Calculated properties

tetragonal Ru5Mn3 [I4/mmm, no. 139] | MACE-MPA-0 (machine-learned potential) (remark: not the ground state; without LO-TO splitting) | highest zone-center phonon frequency 222 cm-1
tetragonal Pb2Lu2O5 [P4/mmm, no. 123], fixed Ba2Lu2O5 cell | WC | mean electron effective mass 0.25 m_e
trigonal barium zincate (BaZnO2) [P3121, no. 152], under uniaxial strain of +1% in the [0001] direction | r2SCANh | computed smallest direct gap 3.677 eV
FeRhCu2 [P4/mmm] | v2-sregTM | density of states within about 0.2 eV of the Fermi level 0.729 states/eV per atom | mean Fermi velocity 3.340 10⁵ m/s | spin polarisation near the Fermi level -37.99 % | largest spin moment on one atom 3.027 μB